Computed values

Task: estimate the CCSD(T)//ωB97X-D3(BJ) result for the gas-phase dissociation GaH2(OiPr) → GaH(OiPr) + H (remark: not checked against measurements).
Answer: ΔE_diss(0 K) 3.42 eV

Q: What does r2SCAN+rVV10 give for the removal of one surface atom as RuCl3(g) on Cl adsorbed on clean Ru(0001), coverage 15.9 nm⁻² (in-plane supercell area: 0.76 nm2) (remark: not checked against measurements; a rebuilt layer, which a real surface needn't reach; an upper bound)?
A: The lowest-energy removal cost among the sites examined, any ligands taken off the surface is 1.31 eV.

Task: estimate the B2GP-PLYP-D3(BJ)//ωB97X-D3(BJ) result for the gas-phase dissociative electron attachment e⁻ + InMe2F → InMe2⁻ + F (remark: not checked against measurements).
Answer: thermodynamic energy threshold E_thr at 0 K 3.95 eV

Q: What does CCSD(T)//ωB97X-D3(BJ) give for the gas-phase dissociation AcOEt → OEt + CH3CO (parent molecule: ethyl acetate) (remark: not checked against measurements; a structure keeps a stray imaginary mode)?
A: The ΔE_diss(0 K) is 4.25 eV.

Q: What does DFT-PBEsol give for tetragonal SrCu2Sb2 (P4/nmm) (DFT-r2SCAN optimised crystal structure)?
A: The ballistic-limit conductance per cross-sectional area, current crossing the (001) plane is 0.190 ×10¹⁵ S/m², the ballistic-limit conductance per cross-sectional area, current crossing the (100) plane is 0.477 ×10¹⁵ S/m², the ballistic-limit conductance per cross-sectional area, current crossing the (110) plane is 0.419 ×10¹⁵ S/m², the ballistic-limit conductance per cross-sectional area, current crossing the (101) plane is 0.450 ×10¹⁵ S/m² and the ballistic-limit conductance per cross-sectional area, current crossing the (111) plane is 0.410 ×10¹⁵ S/m².

Task: estimate the r2SCAN+rVV10 result for ZrF4 adsorbed on the hydroxylated α-Al2O3 (0001) surface (15.3 bridging OH nm⁻²) (molecularly adsorbed at 0.73 per nm²).
Answer: substrate deformation energy E_def,sub 1.06 eV, ΔE_def of the adsorbate 1.56 eV, ΔE_int of the deformed adsorbate and slab -5.02 eV, nonlocal dispersion contribution to the adsorption energy -0.37 eV, ΔZPE of adsorption 0.04 eV and ω_max of the adsorbate (harmonic) 647 cm^-1

Q: What does transition-state theory on rev-vdW-DF2//r2SCAN+rVV10 give for the etch step (*Si)(*SiH)2SiH + H2(g) → (*SiH)2SiH2 + *SiH (H2 breaking the Si-Si back bond) on H/Si(110) at a coverage of one H on every top-layer Si atom (lateral cell size: 1.25 nm²) (remark: r2SCAN+rVV10 missed its lab check on barriers)?
A: The log10 of the rate of passage through the TS in s⁻¹ per free site from the gas-phase reactant at 1 Torr and 25 °C is -40.0, the log10 of the rate of passage through the TS in s⁻¹ per free site from the gas-phase reactant at 1 Torr and 250 °C is -20.8 and the log10 of the rate of passage through the TS in s⁻¹ per free site from the gas-phase reactant at 1 Torr and 600 °C is -10.6.

Task: estimate the transition-state theory with Eckart tunneling on ωB97M-V//ωB97X-D3(BJ) result for the gas-phase reaction Ru(C2H5)Cp(CO)2 + Si(OH)(NH2)3 → Ru(OSi(NH2)3)(C2H5)(CO)2 + CpH (second reactant: a molecular model of a silanol on nitride; surface modeled: silicon nitride) (remark: not checked against measurements; another of the model's groups binds in the highest saddle, which may lie too low; part of the path wasn't followed, so the barrier may be higher).
Answer: log10 per-collision reaction probability (HPL, 100 °C) -19.5, log10 per-collision reaction probability (HPL, 200 °C) -17.1, log10 per-collision reaction probability (HPL, 300 °C) -15.5 and log10 per-collision reaction probability (HPL, 400 °C) -14.4

Task: estimate the B2GP-PLYP-D3(BJ)//ωB97X-D3(BJ) result for the gas-phase dissociative ionization e⁻ + GeMe3Br → GeMe3 + Br⁺ + 2 e⁻ (remark: not checked against measurements).
Answer: thermodynamic energy threshold E_thr at 0 K 15.56 eV

Q: What does HSE06 on r2SCAN geometries give for a Ga atom (bonded to 4 O; 2.48 Å from the defect) at interstitial H (charge -1; as H on metal; nearest metals Zn at 1.6 Å, Zn at 1.7 Å, Ga at 2.5 Å, Ga at 2.8 Å and In at 3.5 Å) in amorphous InGaZnO4 (remark: such values missed their lab check; a learned potential made the glass; usually not the lowest form at this charge; includes a lasting rearrangement of the glass)?
A: The quadrupole interaction constant C_Q of the ⁷¹Ga nucleus is 16.9 MHz.

Task: estimate the DFT (r2SCAN) result for Ge(i) diffusion in tetragonal Ti2N (dititanium nitride) (P42/mnm).
Answer: m_Ge at the TS 0.0 Bohr magnetons, V_rel (saddle point) 14.9 Å^3, closest Ge-Ti contact in the saddle-point configuration 2.24 angstrom and closest Ge-N contact in the saddle-point configuration 2.61 angstrom

Q: What does DD-r2SCAN give for P on O's site in monoclinic HfO2 (P21/c) (on the O site with 4 Hf neighbours at a mean 2.20 Å, net spin 1 μB at charge +4 and 0 μB at charge +3) (remark: it has rearranged away from the named sites; one charge is never the lowest (negative U))?
A: The mass-weighted displacement ΔQ between charge states +4 and +3 is 2.54 amu^½ Å and the max. atomic displacement, +4/+3 is 0.12 angstrom.

Q: What does detailed balance with unit sticking on optB88-vdW//rev-vdW-DF2 give for the AlI/Cu(111) adsorption system (remark: the same calculation in rev-vdW-DF2 missed its lab check on binding energies)?
A: The desorption rate constant at 200 °C, log10(k/s⁻¹) is -6.5, the desorption rate constant at 300 °C, log10(k/s⁻¹) is -2.6 and the desorption rate constant at 400 °C, log10(k/s⁻¹) is 0.1.

Q: What does harmonic transition-state theory on optB88-vdW//rev-vdW-DF2 give for the reaction Zn(N(CH3)2)(C2H5)* → Zn(C2H5)* + N(CH3)2* on W(110) (remark: the same calculation in rev-vdW-DF2 missed its lab check on barriers; no saddle, as the path falls straight to the products)?
A: The log10 k_f(200 °C) in s⁻¹ is 13.0, the log10 k_f(300 °C) in s⁻¹ is 13.1, the log10 k_f(400 °C) in s⁻¹ is 13.1, the log10 of the backward rate constant in site⁻¹ s⁻¹ at 300 °C and unit coverages is 8.4 and the common logarithm of the reaction probability per molecule striking the surface from the gas at 300 °C is 0.0.

Q: What does B2GP-PLYP-D3(BJ)//ωB97X-D3(BJ) give for dissociative electron attachment to gas-phase TaF4Cl yielding F⁻ and TaF3Cl (remark: not checked against measurements)?
A: The thermodynamic energy threshold E_thr at 0 K is 2.56 eV.

Q: What does HSE06 ΔSCF on r2SCAN geometries give for a N(O) center in sinoite (disilicon dinitride oxide) (charge -1, atom: N with 2 Si at 1.62 Å, part of the defect) (remark: such values missed their lab check)?
A: The N 1s XPS chemical shift relative to the defect-free host is -3.44 eV.

Task: estimate the optB88-vdW//rev-vdW-DF2 result for CO-precovered Rh(111) (9.9 CO per nm²) with adsorbed CH3CH2OH (periodic surface cell of 1.01 square nanometres) (remark: the same calculation in rev-vdW-DF2 missed its lab check on clean surfaces).
Answer: adsorbate binding energy (negative = attractive) -0.84 eV and coverage-induced change in adsorption energy from the clean surface (positive if weaker) -0.03 eV

Task: estimate the transition-state theory on optB88-vdW//r2SCAN+rVV10 result for (2,4-dimethylpentadienyl)(ethylcyclopentadienyl)ruthenium adsorbed on a full inhibitor layer of pyridine (bound by pyridine → C5H4N* + ½ H2; 4.5 per nm²), less one molecule per cell, on TiN(100) (clean surface) (1.78 nm² periodic slab model) (remark: not checked against measurements; its electronic state is in doubt; with estimated vibrations).
Answer: log10 of the rate constant for non-dissociative desorption in s⁻¹ at 150 °C 9.8, log10 of the rate constant for non-dissociative desorption in s⁻¹ at 250 °C 11.6 and log10 of the rate constant for non-dissociative desorption in s⁻¹ at 350 °C 12.8

Q: What does DFT-PBEsol give for the band of the Zn-S stretch of SH bonded to Zn (2 modes per cell) on ZB ZnS(110) at a coverage of 1 H2S per top-layer Zn (2/3 as H2S*, 1/3 as SH* + H*) (slab model with a cell area of 1.2 nm²)?
A: The ω_harm (intensity-weighted mean) is 294 cm^-1.

Q: What does PBE0-D3(BJ)//ωB97X-D3(BJ) give for dissociative electron attachment to gas-phase WOF4 yielding F⁻ and WOF3 (remark: not checked against measurements)?
A: The thermodynamic energy threshold E_thr at 0 K is 2.23 eV.

Task: estimate the DFT (r2SCAN) result for an O vacancy in a TiN(001)/amorphous Al2O3/TiN(001) stack (within the amorphous Al2O3 layer, d = 7.1 Å from the electrode's outermost plane, interface 1, 3 Al neighbours, 8.6×10¹³ cm^-2) (remark: one site in one model; includes a wider rearrangement of the stack; not checked against measurements).
Answer: defect formation energy for electrons exchanged with the electrode Fermi level, with respect to O2 molecules 5.22 eV, energy change for transferring the O from this site into the electrode in place of an inner N, which shifts towards or into the interface (negative when favourable) 5.92 eV, scavenging energy for moving this site's O into an existing N vacancy in the electrode (negative = favourable) 0.62 eV and interface segregation energy of O from this site, nearer interface (negative if favourable) 0.02 eV

Q: What does hybrid DFT (HSE06) give for interstitial Ir in alpha-quartz SiO2 (P3221) (charge +1, spin 1, about C2 symmetry, nucleus: O with 2 Si at 1.63 Å, 2.67 Å from the atom with the most spin, mean of 2 alike)?
A: The site-projected net spin of p character (PAW sphere) is 0.039 electrons.

Q: What does RPBE//rev-vdW-DF2 give for Cu(Me-amd) adsorbed on Al-terminated θ-CuAl2(001) (Me-amd: N,N'-dimethylacetamidinate) (remark: the same calculation in rev-vdW-DF2 missed its lab check on binding energies; some starts fell apart, so it may be short-lived)?
A: The Gibbs adsorption energy within the harmonic approximation at 200 °C and 10 Pa is -1.82 eV, the Gibbs adsorption energy within the harmonic approximation at 300 °C and 10 Pa is -1.51 eV and the Gibbs adsorption energy within the harmonic approximation at 400 °C and 10 Pa is -1.20 eV.

Task: estimate the rev-vdW-DF2 on r2SCAN+rVV10 geometries result for Pt single atom + V_Se(top) + V_Se(bottom), same column, in free-standing 1H-MoSe2 monolayer (remark: not checked against measurements; the top is a crossing of two electronic states; leaving the opening costs more).
Answer: barrier to cross the sheet from its landing position 1.43 eV